Simulation summary

ScFe6Ge4 (R-3m), (0001) surface, 13.1 Å film by vdW-DF2 (remark: not the ground state; doubtful: it includes the strain energy of another functional's geometry) → surface energy 0.99 J/m2
Si₃Ge₂Sn(010) surface (Cm), 6.0 Å film, hydrogen-capped by hybrid DFT (HSE06) → theoretical smallest direct gap 1.961 eV, surface energy relative to the bulk and H2 molecules 0.187 J/m²
CaZr₃N₄ (P6₃/mmc), Hf_{Zr} (site 2 of 2), 1 in 18 by DFT (LDA) → density of states within about 0.4 eV of the Fermi level 0.250 states/eV per atom
stannite-type MgCu₂SnSe₄, Mg_{Cu}[0], 32-atom cell, from the pure elements by PBEsol+D3 (remark: doubtful: it includes the strain energy of another functional's geometry) → defect formation energy -1.74 eV
Sr2CdO3 (Immm) by DD-RSH-CAM → theoretical widest gap near the Fermi level 4.400 eV, theoretical gap between filled and empty levels 4.400 eV
Zr6CO2 (P-31m) by DFT-PBEsol → bulk modulus 171 GPa
Ba₃Rh₂BiO₉ (P3̄m1), V_{Rh}[0], 30-atom cell by DFT-PBEsol (remark: doubtful: the moment doesn't fit the electron count, so bands are partly filled on this k-mesh) → net spin moment of the cell 6.376 μB, largest spin moment on one atom 1.143 μB
Ni4Au2Sn7 (C2/m), (100) surface, 13.2 Å film by vdW-DF2 → work function 4.40 eV
Sr6Sb3O2, (101) film, about 15 Å thick (on the ordered crystal's own axes), with S for the outermost O by DFT (r2SCAN) → work function 3.46 eV
CaMg₅P₄(112̄0) surface (P3̄m1), 4.2 Å film by BEEF-vdW → theoretical band gap 1.31 eV
YPt2B2C (I4/mmm) by hybrid DFT (HSE06) → energy of formation -0.72 eV/atom
Ni₄S(001) surface (P4̄2₁c), 10.0 Å film by MS1 (remark: doubtful: it includes the strain energy of another functional's geometry) → surface energy 1.83 J/m2
ordered Ta₀.₂₅Nb₀.₇₅Al₃ (P2/m), Ta_{Al}[0] (site 3 of 6), 32-atom cell, from the pure elements by DFT-PBEsol → defect formation energy 1.82 eV
TiNb₂Mo₄Al(101̄0) surface (R3̄m), 6.5 Å film by r²SCAN+SOC → work function 3.98 eV
Cs3RbNa2As2 (P3m1) by DFT (r2SCAN) → energy of formation -0.47 eV/atom
rock-salt InAs by DFT (r2SCAN) → density of states within about 0.4 eV of the Fermi level 0.496 states/eV per atom